DFT results

GGA-PBEsol run on trigonal Mg4Cd2S3Se3 (P3m1) finished: θ_D from the mean sound velocity = 241.9 K
GGA-PBEsol run on tetragonal Al2CuPSe2 (I-4m2) finished: θ_D from the mean sound velocity = 345.4 K
GGA-PBEsol run on tetragonal AgCu2 (I4/mmm), on the lattice of Pd2Ag finished: θ_D from the mean sound velocity = 230.7 K
r²SCAN+D3(BJ) run on rhombohedral Bi2Sr3O4Te2 (R-3m) finished: θ_D from the mean sound velocity = 207.3 K
GGA-PBEsol run on orthorhombic Eu2STe (Pmc2_1) finished: θ_D from the mean sound velocity = 193.9 K
GGA-PBEsol run on trigonal AlInSrF6 (P312) finished: θ_D from the mean sound velocity = 165.4 K
GGA-PBEsol run on Co (Fm-3m) finished: θ_D from the mean sound velocity = 544.3 K [experiment: Debye temperature = 410 K (cubic)]
GGA-PBEsol run on rhombohedral InSc2SbO6 (R3) finished: θ_D from the mean sound velocity = 467.9 K
r2SCAN meta-GGA run on orthorhombic ZrSi3C4 (Amm2) finished: θ_D from the mean sound velocity = 707.2 K
r2SCAN meta-GGA run on tetragonal AgGdOSe (P4/nmm) finished: θ_D from the mean sound velocity = 274.6 K
HSE06 hybrid DFT run on MgNa2SnS4 (I-4) (remark: doubtful: it relaxed to a cell whose proportions differ from the given one's by over 8%) finished: θ_D from the mean sound velocity = 228.6 K
r2SCAN meta-GGA run on In8Bi2AsP3 (Pm) finished: θ_D from the mean sound velocity = 201.7 K
SevenNet-0 (machine-learned potential) run on GaAlBP3 (Cm) finished: θ_D from the mean sound velocity = 439.7 K
GGA-PBEsol run on CdZrO3 (Pnma), on the lattice of CaZrO3 finished: θ_D from the mean sound velocity = 466.2 K
GGA-PBEsol run on MgIrRuNiC (Pmmm) finished: θ_D from the mean sound velocity = 468.6 K
r2SCAN meta-GGA run on orthorhombic SnPb3Te4 (Cmmm) finished: θ_D from the mean sound velocity = 192.7 K